Ga2P4Sr3 in Pnnm, No. 58 by r2SCAN+SOC => spin-orbit-induced spin splitting in the valence band 0.00 meV, α (VB spin splitting) 0.00 eV Å, conduction-band spin splitting 0.00 meV, spin-splitting parameter α of the conduction band 0.00 eV Å
C7H13N3O3 in P2_1, No. 4 by r2SCAN+SOC => spin-orbit-induced spin splitting in the valence band 0.00 meV, conduction-band spin splitting 0.00 meV
Br5Li3Rb2 in C2/m, No. 12 by r2SCAN+SOC => spin-orbit-induced spin splitting in the valence band 0.00 meV, α (VB spin splitting) 0.00 eV Å, conduction-band spin splitting 0.00 meV, spin-splitting parameter α of the conduction band 0.00 eV Å
AuLaMgP2 in P3m1, No. 156 by r2SCAN+SOC => spin-orbit-induced spin splitting in the valence band 27 meV, α (VB spin splitting) 0.63 eV Å, conduction-band spin splitting 4 meV, spin-splitting parameter α of the conduction band 0.21 eV Å
B2BeNa2O5 in C2/c, No. 15 by r2SCAN+SOC => spin-orbit-induced spin splitting in the valence band 0.00 meV, α (VB spin splitting) 0.00 eV Å, conduction-band spin splitting 0.00 meV, spin-splitting parameter α of the conduction band 0.00 eV Å
Cs2MgZn2S4 in C2/m by r2SCAN+SOC => spin-orbit-induced spin splitting in the valence band 0.00 meV, α (VB spin splitting) 0.00 eV Å, conduction-band spin splitting 0.00 meV, spin-splitting parameter α of the conduction band 0.00 eV Å
Ca2INaO6 in P2_1/c, No. 14 by r2SCAN+SOC => spin-orbit-induced spin splitting in the valence band 0.00 meV, α (VB spin splitting) 0.00 eV Å, conduction-band spin splitting 0.00 meV, spin-splitting parameter α of the conduction band 0.00 eV Å
AlSb2Sr in C2/c, No. 15 by r2SCAN+SOC => spin-orbit-induced spin splitting in the valence band 0.00 meV, α (VB spin splitting) 0.00 eV Å, conduction-band spin splitting 0.00 meV, spin-splitting parameter α of the conduction band 0.00 eV Å